compound, space group, system, method, density of states within about 0.4 eV of the Fermi level [states/eV per atom]
orthorhombic YSc2O4, "Cmcm, orthorhombic", "neutral oxygen self-interstitial, 42-atom cell", HSEsol, 0.095
rhombohedral SrCuBi, "R3m, rhombohedral", -, HSE12s, 0.087